Relaxed structures from a DFT study of Mg on Ga's site at the As core of the Frank partial of vacancy type in GaAs (F-43m)

They can include metastable forms and reference structures, such as a clean host or a free molecule. Learned potentials proposed many of the starting structures, and made any amorphous part.

The defect in the dipole's cell (As308Ga307Mg, charge +1, net moment 0.5 μB), relaxed in r2SCAN:
616
Lattice="21.3215 -21.2769 -1.8854 20.0624 21.2769 1.9412 0 0 16.0337" pbc="T T T"
Ga 10.296 -3.629 -0.057
Ga 26.282 -11.033 0.032
As 26.286 -8.576 0.035
Ga 28.534 -7.614 0.008
As 33.067 -7.449 0.035
Ga 7.865 -6.611 0.045
As 28.507 -5.206 0.024
Ga 24.007 -4.541 0.041
As 7.914 -4.151 0.037
Ga 30.554 -3.884 0.035
Ga 3.358 -2.951 0.031
As 24.106 -2.107 0.037
Ga 29.544 -1.696 0.039
Ga 26.37 -1.22 0.022
Ga 12.713 -0.674 0.034
As 3.51 -0.469 0.044
As 19.109 -18.347 0.093
Ga 21.499 -17.587 0.094
As 21.585 -15.122 0.074
Ga 23.943 -14.344 0.061
Ga 16.951 -14.107 0.078
As 23.968 -11.878 0.052
As 17.002 -11.64 0.071
Ga 19.35 -10.954 0.066
Ga 12.435 -10.408 0.078
As 19.378 -8.503 0.062
As 12.445 -7.954 0.088
Ga 21.701 -7.757 0.052
Ga 14.816 -7.396 0.057
Ga 35.274 -6.26 0.053
As 21.707 -5.311 0.052
As 14.845 -4.962 0.055
Ga 17.193 -4.333 0.062
As 35.28 -3.735 0.051
Ga 37.64 -2.853 0.057
As 17.25 -1.911 0.082
Ga 19.565 -1.175 0.064
As 37.71 -0.357 0.051
As 12.611 1.687 0.77
Ga 9.451 7.601 1.812
As 14.095 7.659 1.924
As 9.523 10.055 1.883
Ga 11.682 11.339 1.917
Ga 29.68 -10.614 2.026
As 29.756 -8.152 2.038
Ga 25.146 -7.765 2.041
Ga 31.89 -6.785 2.045
As 25.147 -5.314 2.043
Ga 27.406 -4.387 2.026
As 31.886 -4.272 2.041
As 4.499 -3.844 2.034
Ga 34.057 -2.935 2.049
As 27.729 -1.956 2.03
Ga 23 -1.245 2.045
As 34.067 -0.307 2.042
Ga 31.879 0.991 2.031
As 22.99 1.182 2.043
Ga 25.298 1.956 2.03
As 4.98 2.812 2.013
As 32.159 3.475 2.022
Ga 7.372 3.673 2.02
Ga 34.546 4.027 2.025
As 25.303 4.364 2.021
As 18.541 4.522 2.045
Ga 27.651 4.931 2.019
Ga 20.829 5.306 2.025
As 7.338 6.237 1.965
As 34.654 6.515 2.014
As 27.725 7.365 2.004
As 20.847 7.744 1.993
Ga 30.108 7.865 2.008
Ga 23.162 8.486 1.996
Ga 16.339 8.587 1.963
As 30.124 10.323 2
As 23.188 10.927 1.982
As 16.307 11.028 1.951
Ga 25.529 11.613 1.988
Ga 18.613 11.869 1.965
As 25.564 14.056 1.978
As 18.636 14.323 1.956
Ga 20.976 15.107 1.966
As 21.046 17.565 1.96
As 22.682 -18.41 2.105
Ga 17.942 -17.497 2.095
As 25.115 -15.148 2.074
As 18.065 -15.017 2.082
Ga 20.428 -14.284 2.079
Ga 27.444 -14.26 2.054
As 20.479 -11.819 2.069
As 27.463 -11.764 2.053
As 13.547 -11.34 2.072
Ga 22.815 -11.05 2.058
Ga 15.903 -10.722 2.074
As 22.839 -8.59 2.054
As 15.922 -8.27 2.073
As 8.957 -7.562 2.053
Ga 18.271 -7.627 2.067
Ga 11.31 -6.961 2.064
As 18.293 -5.188 2.069
As 11.325 -4.483 2.061
Ga 20.609 -4.455 2.058
Ga 13.733 -4.117 2.061
Ga 6.88 -3.148 2.059
As 20.692 -2.018 2.059
As 13.707 -1.72 2.059
Ga 16.081 -1.081 2.073
As 7.131 -0.675 2.077
Ga 4.822 0.291 2.054
Ga 38.955 0.45 2.053
As 16.257 1.313 2.089
Ga 18.523 2.092 2.059
Ga 13.986 5.263 2.129
As 11.559 4.774 2.527
As 12.729 1.516 3.332
As 10.851 6.897 3.667
Ga 12.902 8.284 3.908
As 12.892 10.716 3.926
As 15.148 14.251 3.945
As 19.97 20.875 3.95
As 12.448 -7.94 4.043
Ga 28.507 -7.578 4.031
As 33.074 -7.469 4.046
As 28.493 -5.181 4.04
Ga 24.011 -4.542 4.048
Ga 30.553 -3.881 4.043
Ga 3.351 -2.959 4.028
Ga 29.543 -1.695 4.022
Ga 26.371 -1.225 4.045
As 3.477 -0.476 4.014
Ga 1.152 0.393 4.007
As 30.536 0.5 4.039
Ga 35.362 0.512 4.038
As 26.402 1.156 4.042
Ga 21.86 2.021 4.048
Ga 15.022 2.113 4.012
As 8.532 2.607 4.039
As 35.62 3.044 4.034
Ga 3.758 3.646 3.992
As 28.738 4.122 4.043
As 21.916 4.455 4.037
Ga 31.129 4.477 4.038
Ga 24.224 5.197 4.041
Ga 17.431 5.347 4.045
As 31.212 6.937 4.018
Ga 33.58 7.476 4.021
As 24.273 7.626 4.001
As 17.438 7.779 3.988
Ga 26.614 8.282 3.987
Ga 19.734 8.588 3.998
As 26.642 10.715 3.986
As 19.746 11.034 3.976
Ga 29.018 11.258 4
Ga 15.132 11.775 3.954
Ga 22.073 11.799 3.983
As 22.116 14.251 3.973
Ga 24.468 14.97 3.983
Ga 17.467 15.13 3.957
As 17.502 17.598 3.95
Ga 19.873 18.399 3.958
As 19.108 -18.348 4.104
Ga 21.498 -17.589 4.109
As 21.58 -15.124 4.089
Ga 23.935 -14.347 4.079
Ga 16.949 -14.112 4.083
As 23.958 -11.879 4.067
As 17.002 -11.646 4.075
Ga 19.35 -10.956 4.073
Ga 26.266 -11.029 4.055
Ga 12.44 -10.394 4.06
As 26.275 -8.571 4.052
As 19.38 -8.504 4.069
Ga 21.703 -7.759 4.059
Ga 14.815 -7.372 4.082
Ga 7.859 -6.636 4.063
Ga 35.275 -6.264 4.059
As 21.711 -5.313 4.059
As 14.837 -4.934 4.088
Ga 17.189 -4.327 4.074
As 7.898 -4.172 4.069
As 35.279 -3.738 4.051
Ga 37.639 -2.852 4.064
As 24.107 -2.109 4.051
As 17.247 -1.906 4.061
Ga 19.561 -1.167 4.052
Ga 12.682 -0.768 4.109
As 37.708 -0.356 4.055
As 19.561 1.264 4.09
As 15.169 4.508 4.086
Ga 10.263 -3.637 4.168
Ga 8.177 0.089 4.164
Ga 11 3.098 4.222
As 10.329 -1.216 4.809
Ga 28.617 1.831 4.798
Ga 9.556 7.314 5.796
As 9.598 9.87 5.839
As 7.342 6.149 5.906
As 13.994 7.525 5.942
Ga 11.682 11.307 5.929
As 27.484 -11.802 6.04
Ga 29.711 -10.67 5.959
As 29.77 -8.189 6.005
Ga 31.888 -6.787 6.041
Ga 27.403 -4.376 6.045
As 31.886 -4.269 6.048
As 4.467 -3.849 6.043
As 27.748 -1.95 6.044
As 34.126 -0.338 6.05
Ga 4.653 0.331 6.04
Ga 31.937 0.87 6.04
As 22.945 1.17 6.048
Ga 25.225 1.916 6.036
As 4.95 2.816 6.004
As 32.156 3.411 6.031
Ga 7.374 3.595 6.014
Ga 34.531 4.017 6.036
As 25.343 4.345 6.027
Ga 27.675 5.066 6.024
Ga 20.807 5.295 6.042
As 34.652 6.506 6.027
As 27.711 7.463 6.012
As 20.856 7.736 5.999
Ga 30.111 7.885 6.015
Ga 16.249 8.517 5.982
Ga 23.169 8.485 6.002
As 30.132 10.338 6.007
As 23.187 10.924 5.989
As 16.282 10.979 5.964
Ga 25.532 11.59 5.997
Ga 18.591 11.845 5.976
As 25.561 14.039 5.99
As 18.625 14.306 5.965
Ga 20.967 15.097 5.973
As 21.039 17.557 5.965
As 22.693 -18.41 6.119
Ga 17.939 -17.495 6.104
As 25.136 -15.152 6.08
As 18.06 -15.015 6.091
Ga 20.42 -14.283 6.089
Ga 27.493 -14.313 6.054
As 20.475 -11.818 6.079
As 13.538 -11.32 6.076
Ga 22.809 -11.047 6.069
Ga 15.902 -10.735 6.078
As 22.836 -8.587 6.065
As 15.924 -8.289 6.073
Ga 25.14 -7.755 6.053
As 8.973 -7.577 6.063
Ga 18.27 -7.632 6.073
Ga 11.359 -7.091 6.073
As 25.146 -5.306 6.054
As 18.291 -5.196 6.073
As 11.408 -4.664 6.074
Ga 20.605 -4.461 6.063
Ga 13.74 -4.002 6.09
Ga 6.836 -3.169 6.07
Ga 34.071 -2.951 6.055
As 20.665 -2.027 6.063
As 13.845 -1.555 6.117
Ga 22.976 -1.256 6.052
Ga 16.197 -1.03 6.077
As 6.911 -0.64 6.128
Ga 38.954 0.448 6.064
As 16.044 1.373 6.123
Ga 18.38 2.109 6.075
As 18.506 4.535 6.071
Ga 13.891 5.073 6.07
As 12.094 3.437 6.354
As 10.376 -1.191 7.339
Ga 28.617 1.833 7.272
As 10.709 6.846 7.855
Ga 12.826 8.195 7.941
As 12.874 10.66 7.938
Ga 26.279 -11.032 8.042
As 26.284 -8.575 8.048
Ga 28.531 -7.612 8.02
As 28.506 -5.204 8.038
Ga 10.277 -3.621 7.979
Ga 26.37 -1.22 8.037
Ga 8.327 0.198 7.985
Ga 1.154 0.394 8.041
As 30.534 0.501 8.039
As 26.403 1.16 8.031
As 19.566 1.259 8.047
As 35.618 3.041 8.04
Ga 3.774 3.646 8.011
As 28.737 4.127 8.011
As 21.923 4.452 8.04
Ga 31.129 4.479 8.018
Ga 24.228 5.195 8.013
As 31.212 6.938 8.018
Ga 33.576 7.49 8.024
As 24.27 7.624 8.012
As 17.447 7.779 7.984
Ga 26.611 8.278 8.032
Ga 19.741 8.586 7.992
As 26.638 10.709 8.012
As 19.748 11.032 7.982
Ga 29.013 11.248 8.012
Ga 15.11 11.756 7.959
Ga 22.073 11.796 7.99
As 15.14 14.241 7.954
As 22.11 14.248 7.981
Ga 24.46 14.961 7.987
Ga 17.462 15.127 7.965
As 17.501 17.597 7.958
Ga 19.876 18.401 7.967
As 19.982 20.878 7.964
As 19.107 -18.346 8.11
Ga 21.497 -17.585 8.115
As 21.582 -15.121 8.091
Ga 23.939 -14.344 8.08
Ga 16.95 -14.108 8.095
As 23.966 -11.878 8.068
As 17.002 -11.642 8.086
Ga 19.349 -10.955 8.082
Ga 12.434 -10.407 8.092
As 19.379 -8.504 8.077
As 12.448 -7.953 8.1
Ga 21.701 -7.757 8.068
As 33.068 -7.457 8.051
Ga 14.817 -7.391 8.069
Ga 7.866 -6.641 8.062
Ga 35.273 -6.263 8.069
As 21.709 -5.312 8.067
As 14.846 -4.958 8.065
Ga 24.007 -4.54 8.057
Ga 17.193 -4.329 8.077
As 7.915 -4.175 8.053
Ga 30.553 -3.883 8.051
As 35.278 -3.738 8.068
Ga 3.354 -2.957 8.05
Ga 37.637 -2.854 8.074
As 24.107 -2.107 8.052
As 17.246 -1.909 8.092
Ga 29.542 -1.696 8.053
Ga 19.561 -1.172 8.076
Ga 12.693 -0.594 8.098
As 3.487 -0.472 8.068
As 37.703 -0.358 8.068
Ga 35.358 0.51 8.063
Ga 21.863 2.018 8.052
As 8.577 2.818 8.054
As 15.104 4.522 8.119
Ga 17.382 5.349 8.079
Ga 14.947 2.117 8.229
Ga 10.719 4.321 8.159
As 12.594 1.736 8.897
Ga 9.471 7.561 9.81
As 14.093 7.654 9.945
As 9.531 10.025 9.893
Ga 11.683 11.327 9.932
Ga 27.447 -14.267 10.043
Ga 29.679 -10.614 10.024
As 29.754 -8.152 10.045
Ga 27.405 -4.386 10.041
As 27.728 -1.956 10.046
As 7.175 -0.657 10.048
Ga 4.811 0.307 10.046
Ga 31.878 0.991 10.048
Ga 25.298 1.956 10.045
As 4.973 2.813 10.034
As 32.158 3.475 10.039
Ga 34.545 4.026 10.041
As 25.303 4.363 10.037
Ga 27.65 4.93 10.035
Ga 20.825 5.306 10.041
As 7.358 6.184 9.963
As 34.654 6.513 10.03
As 27.725 7.363 10.02
As 20.845 7.744 10.01
Ga 30.107 7.863 10.024
Ga 23.16 8.485 10.012
Ga 16.338 8.584 9.981
As 30.126 10.319 10.016
As 23.187 10.926 9.999
As 16.307 11.025 9.968
Ga 25.527 11.609 10.005
Ga 18.613 11.868 9.982
As 25.562 14.054 9.995
As 18.636 14.322 9.973
Ga 20.977 15.106 9.984
As 21.043 17.564 9.978
As 22.685 -18.41 10.123
Ga 17.941 -17.496 10.113
As 25.117 -15.151 10.085
As 18.064 -15.016 10.099
Ga 20.427 -14.284 10.098
As 20.479 -11.819 10.086
As 27.465 -11.769 10.052
As 13.549 -11.343 10.084
Ga 22.815 -11.05 10.074
Ga 15.904 -10.723 10.088
As 22.839 -8.59 10.07
As 15.924 -8.272 10.083
Ga 25.146 -7.765 10.055
As 8.96 -7.571 10.072
Ga 18.273 -7.628 10.081
Ga 11.312 -6.969 10.073
Ga 31.888 -6.786 10.057
As 25.147 -5.314 10.058
As 18.296 -5.19 10.08
As 11.329 -4.491 10.075
Ga 20.611 -4.456 10.072
As 31.885 -4.271 10.056
Ga 13.736 -4.12 10.072
As 4.506 -3.835 10.053
Ga 6.899 -3.17 10.058
Ga 34.056 -2.935 10.065
As 20.696 -2.019 10.067
As 13.713 -1.724 10.068
Ga 23.002 -1.245 10.058
Ga 16.087 -1.078 10.085
As 34.065 -0.307 10.06
Ga 38.945 0.451 10.069
As 22.991 1.182 10.057
As 16.256 1.316 10.101
Ga 18.523 2.093 10.074
Ga 7.383 3.598 10.056
As 18.536 4.523 10.059
Ga 13.985 5.259 10.149
As 11.565 4.736 10.569
As 12.749 1.488 11.416
As 10.848 6.88 11.691
Ga 12.896 8.274 11.927
As 12.892 10.709 11.945
Ga 28.508 -7.579 12.042
Ga 29.539 -1.695 12.037
As 3.479 -0.478 12.013
Ga 1.153 0.393 12.011
Ga 15.044 2.11 12.039
Ga 3.762 3.643 12.027
As 31.212 6.936 12.035
Ga 33.58 7.474 12.036
As 24.272 7.625 12.016
As 17.44 7.78 12.006
Ga 26.614 8.28 12.002
Ga 19.736 8.589 12.015
As 26.642 10.712 12.002
As 19.748 11.036 11.993
Ga 29.019 11.25 12.016
Ga 15.131 11.771 11.97
Ga 22.075 11.801 12
As 15.147 14.248 11.962
As 22.12 14.255 11.99
Ga 24.474 14.972 12.002
Ga 17.465 15.129 11.974
As 17.5 17.596 11.967
Ga 19.87 18.398 11.977
As 19.956 20.874 11.967
As 19.11 -18.347 12.121
Ga 21.5 -17.59 12.127
As 21.583 -15.125 12.105
Ga 23.94 -14.348 12.095
Ga 16.949 -14.112 12.101
As 23.96 -11.88 12.082
As 17.002 -11.645 12.091
Ga 19.351 -10.956 12.09
Ga 26.269 -11.033 12.061
Ga 12.442 -10.402 12.072
As 26.276 -8.574 12.064
As 19.38 -8.504 12.085
As 12.451 -7.951 12.052
Ga 21.704 -7.759 12.075
As 33.072 -7.463 12.06
Ga 14.818 -7.381 12.092
Ga 7.86 -6.639 12.075
Ga 35.275 -6.262 12.075
As 21.711 -5.313 12.075
As 28.492 -5.181 12.054
As 14.844 -4.946 12.095
Ga 24.012 -4.543 12.064
Ga 17.194 -4.332 12.085
As 7.903 -4.177 12.082
Ga 30.552 -3.88 12.058
As 35.279 -3.736 12.068
Ga 3.353 -2.96 12.05
Ga 37.638 -2.851 12.081
As 24.105 -2.11 12.067
As 17.264 -1.912 12.063
Ga 19.574 -1.169 12.061
Ga 26.37 -1.226 12.062
Ga 12.708 -0.815 12.128
As 37.707 -0.356 12.074
As 30.536 0.499 12.057
Ga 35.361 0.512 12.056
As 26.402 1.154 12.059
As 19.567 1.262 12.101
Ga 21.865 2.02 12.062
As 8.549 2.597 12.092
As 35.619 3.044 12.05
As 28.738 4.12 12.059
As 15.171 4.506 12.108
As 21.915 4.454 12.052
Ga 31.128 4.477 12.055
Ga 24.223 5.196 12.056
Ga 17.433 5.347 12.063
Ga 10.275 -3.662 12.182
Ga 8.219 0.074 12.193
Ga 11.02 3.069 12.287
As 10.372 -1.259 12.819
Ga 28.617 1.83 12.815
Ga 9.536 7.351 13.797
As 9.59 9.896 13.846
As 7.329 6.188 13.906
Ga 11.68 11.316 13.941
Ga 29.707 -10.657 13.974
As 29.769 -8.18 14.021
Ga 4.691 0.302 14.024
As 4.97 2.807 14.023
As 32.156 3.411 14.048
As 25.343 4.345 14.043
Ga 27.675 5.065 14.04
As 34.652 6.506 14.044
As 13.997 7.529 13.965
As 27.711 7.462 14.028
As 20.858 7.736 14.015
Ga 30.111 7.883 14.032
Ga 16.253 8.519 14
Ga 23.17 8.486 14.018
As 30.131 10.336 14.025
As 23.187 10.924 14.006
As 16.283 10.981 13.981
Ga 25.532 11.59 14.012
Ga 18.592 11.846 13.993
As 25.561 14.038 14.008
As 18.625 14.306 13.982
Ga 20.968 15.097 13.99
As 21.04 17.557 13.98
As 22.697 -18.412 14.134
Ga 17.94 -17.495 14.121
As 25.139 -15.155 14.095
As 18.062 -15.014 14.108
Ga 20.424 -14.283 14.105
Ga 27.486 -14.294 14.069
As 20.477 -11.818 14.096
As 27.481 -11.789 14.056
As 13.537 -11.32 14.094
Ga 22.812 -11.047 14.085
Ga 15.903 -10.736 14.095
As 22.837 -8.587 14.082
As 15.923 -8.289 14.09
Ga 25.144 -7.76 14.068
As 8.971 -7.572 14.083
Ga 18.27 -7.633 14.09
Ga 11.364 -7.112 14.083
Ga 31.887 -6.781 14.057
As 25.146 -5.31 14.072
As 18.29 -5.197 14.09
As 11.418 -4.697 14.084
Ga 20.606 -4.462 14.079
Ga 27.404 -4.379 14.062
As 31.886 -4.264 14.063
Ga 13.749 -4.03 14.099
As 4.466 -3.858 14.06
Ga 6.828 -3.151 14.068
Ga 34.072 -2.949 14.073
As 20.665 -2.027 14.08
As 27.747 -1.952 14.061
As 13.897 -1.592 14.114
Ga 22.977 -1.257 14.069
Ga 16.23 -1.045 14.082
As 6.917 -0.669 14.108
As 34.127 -0.337 14.068
Ga 38.963 0.448 14.08
Ga 31.937 0.87 14.058
As 22.946 1.17 14.065
As 16.069 1.362 14.137
Ga 25.226 1.915 14.052
Ga 18.396 2.107 14.09
Ga 7.383 3.653 14.051
Ga 34.531 4.017 14.053
As 18.511 4.535 14.088
Ga 13.912 5.076 14.101
Ga 20.811 5.295 14.058
As 12.062 3.517 14.437
As 10.427 -1.245 15.333
Ga 28.617 1.833 15.289
As 10.684 6.942 15.867
Mg 8.408 0.322 16.03
As 26.402 1.16 16.049
Ga 3.781 3.637 16.024
As 28.737 4.128 16.028
Ga 31.13 4.478 16.036
Ga 24.23 5.195 16.03
As 31.212 6.939 16.036
Ga 33.577 7.49 16.042
As 24.27 7.625 16.029
As 17.449 7.778 16.001
Ga 12.832 8.219 15.958
Ga 26.612 8.278 16.049
Ga 19.743 8.586 16.009
As 12.873 10.677 15.954
As 26.637 10.71 16.029
As 19.748 11.031 15.999
Ga 29.012 11.252 16.029
Ga 15.112 11.762 15.975
Ga 22.072 11.795 16.007
As 15.141 14.246 15.97
As 22.107 14.245 15.998
Ga 24.456 14.959 16.006
Ga 17.463 15.129 15.982
As 17.504 17.599 15.974
Ga 19.879 18.402 15.984
As 19.994 20.878 15.978
Ga 1.176 0.389 16.054
As 30.534 0.501 16.057
Ga 35.363 0.511 16.081
As 19.57 1.257 16.067
Ga 21.867 2.018 16.07
As 8.623 3.006 16.08
As 35.62 3.042 16.058
As 15.118 4.511 16.144
As 21.925 4.452 16.057
Ga 17.39 5.348 16.098
Ga 14.966 2.099 16.233
Ga 10.653 4.479 16.176
